DFT results

shorted thin-film capacitor of wurtzite-structured Zn₀.₆₇Mg₀.₃₃O(0001) with Nb-terminated NbN(111) as top and bottom electrodes, 8 cation planes thick, ordered alloy with zigzag chains of the rarer cation, rock-salt NbN strained to fit the film, single domain, at the interface that the polarization points away from by r2SCAN+rVV10 (remark: not checked against measurements; an interface reacted) -> areal density of contacts from the film's Mg to the electrode's Nb 11.0 per nm², shortest length of contacts from the film's Mg to the electrode's Nb 3.15 Å, mean length of contacts from the film's Mg to the electrode's Nb 3.29 Å